1. post-perovskite CaRhO3, one calcium and one rhodium atom with their lattice sites swapped, charge: 0: r²SCAN energy to exchange two nearby atoms 3.59 eV
2. Y5TiN6 (C2/m), Ti and Y on each other's sites, charge: 0: r²SCAN energy to exchange two nearby atoms -0.15 eV
3. CaCuBi (P6_3/mmc), one calcium and one copper atom with their lattice sites swapped, charge: 0: r2SCAN+rVV10 (remark: ends as another defect, in which an exchanged atom lies far from the site that it was given) energy to exchange two nearby atoms 3.14 eV
4. TaW7 (Im-3m), Ta and W on each other's sites, charge: 0: r²SCAN energy to exchange two nearby atoms 0.02 eV